Simulation summary

When MoSc$_{3}$O$_{6}$ (R-3, no. 148) is calculated with r²SCAN+U (on a learned potential's structures, which DFT didn't relax again where its forces were small, with any size correction from that potential's own relaxations) (remark: here with no correction for the supercell's size), the activation barrier for oxygen vacancy migration in three dimensions is 1.27 eV.
When hexagonal La2O3 (P-3m1) (ion: O, by: vacancy, directions: 3) is calculated with r²SCAN (on a learned potential's structures, which DFT didn't relax again where its forces were small, with any size correction from that potential's own relaxations), the activation barrier for oxygen vacancy migration in three dimensions is 0.77 eV.
When Cu$_{2}$SrO$_{4}$ (I4$_{1}$/a, no. 88) (ion: O, by: vacancy, directions: 3) is calculated with r²SCAN+U (on a learned potential's structures, which DFT didn't relax again where its forces were small, with any size correction from that potential's own relaxations), the activation barrier for oxygen vacancy migration in three dimensions is 1.51 eV.
When Bi$_{5}$Y$_{3}$O$_{12}$ (I-43m, no. 217) (ion: O, by: vacancy, directions: 3) is calculated with r²SCAN (on a learned potential's structures, which DFT didn't relax again where its forces were small, with any size correction from that potential's own relaxations), the activation barrier for oxygen vacancy migration in three dimensions is 1.07 eV.
When WCu$_{3}$La$_{4}$O$_{12}$ (P2$_{1}$/c, no. 14) (ion: O, by: vacancy, directions: 3) is calculated with r²SCAN+U (on a learned potential's structures, which DFT didn't relax again where its forces were small, with any size correction from that potential's own relaxations) (remark: here with no correction for the supercell's size), the activation barrier for oxygen vacancy migration in three dimensions is 0.94 eV.
When Ti$_{4}$AcLa$_{3}$O$_{14}$ (R-3m, no. 166) (ion: O, by: vacancy, directions: 3) is calculated with r²SCAN+U (on a learned potential's structures, which DFT didn't relax again where its forces were small, with any size correction from that potential's own relaxations), the activation barrier for oxygen vacancy migration in three dimensions is 0.65 eV.
We ran r²SCAN+U (on a learned potential's structures, which DFT didn't relax again where its forces were small, with any size correction from that potential's own relaxations) on LiNbO3-type TiNiO$_{3}$ (ion: O, by: vacancy, directions: 3) and found that its activation barrier for oxygen vacancy migration in three dimensions is 1.02 eV.
When TiSr$_{4}$O$_{6}$ (R-3c, no. 167) (ion: O, by: vacancy, directions: 3) is calculated with r²SCAN (on a learned potential's structures, which DFT didn't relax again where its forces were small, with any size correction from that potential's own relaxations) (remark: here with no correction for the supercell's size), the activation barrier for oxygen vacancy migration in three dimensions is 0.76 eV.